* alpha-alumina, nearest-neighbor La$_{\mathrm{Al}}$–Y$_{\mathrm{Al}}$ pair, charge +1, spin 1/2, about C1 symmetry, nucleus: Al with 6 O at 1.79 to 2.01 Å, 1.97 Å from the atom with the most spin: HSE06 (remark: the isotropic part lacks core polarization) ²⁷Al isotropic hyperfine coupling constant -14.5 MHz, b(²⁷Al) = (A$_∥$ − A$_{iso}$)/2 0.55 MHz
* wurtzite aluminum nitride, nearest-neighbor Ca$_{\mathrm{Al}}$–Ti$_{\mathrm{Al}}$ pair, charge -1, spin 1/2, about Cs symmetry, nucleus: Al with 4 N at 1.84 to 1.90 Å, 3.16 Å from the atom with the most spin, mean of 2 alike: PBEsol on HSE06 geometries (remark: the isotropic part lacks core polarization) ²⁷Al isotropic hyperfine coupling constant 8.92 MHz, b(²⁷Al) = (A$_∥$ − A$_{iso}$)/2 1.00 MHz